## Tl2SeCl4Br2 (I4/mmm, #139), -3% biaxial strain in the (001) plane
SCAN results
average electron effective mass: 0.58 mₑ